{"formula": "reaction HI* → H* + I* on Ru(0001) precovered with 2.5 acac per nm²", "case": "1.59 nm² cell, acac: acetylacetonate", "xc": "RPBE//rev-vdW-DF2", "remark": "the layer rearranges into a higher form than its reference, and a lower one may exist; a lower path, on which other bonds change too, may exist; the clean surface's value is doubtful; the saddle is mainly another motion than the bond's breaking; it binds differently on the clean surface; the clean surface's cell may differ in width", "change in transition-state energy from the clean surface, with both energies relative to the gas [eV]": 0.87}
{"formula": "reaction Mo(N(CH3)2)4* + H* → Mo(N(CH3)2)3* + HN(CH3)2* on Mo(321) precovered with 10.8 H per nm²", "case": "1.67 nm² cell", "xc": "optB88-vdW//rev-vdW-DF2", "remark": "the same calculation in rev-vdW-DF2 missed its lab check on clean surfaces' barriers; the clean surface was searched harder than the layer; only an estimate, as no saddle converged; the clean surface's cell may differ in width; the clean surface's value is doubtful", "change in transition-state energy from the clean surface, with both energies relative to the gas [eV]": 2.11}
{"formula": "WBr* to W* + Br* step over Si-terminated tetragonal WSi2(112) pre-covered by Si at 14.5 per nm²", "case": "1.24 nm² cell", "xc": "optB88-vdW//rev-vdW-DF2", "remark": "the same calculation in rev-vdW-DF2 missed its lab check on clean surfaces' barriers; the barrier may be too high, as the path starts above the reactants' lowest state; the search may have missed a lower arrangement of the layer", "change in transition-state energy from the clean surface, with both energies relative to the gas [eV]": -0.04}
{"formula": "the reaction Rh(acac)(cod)* → Rh(cod)* + acac* on Rh(211) precovered with 7.9 O per nm²", "case": "1.78 nm² cell, acac: acetylacetonate, cod: 1,5-cyclooctadiene", "xc": "RPBE//rev-vdW-DF2", "remark": "the clean surface was searched harder than the layer; only an estimate, as no saddle converged; it binds differently on the clean surface", "change in transition-state energy from the clean surface, with both energies relative to the gas [eV]": 1.12}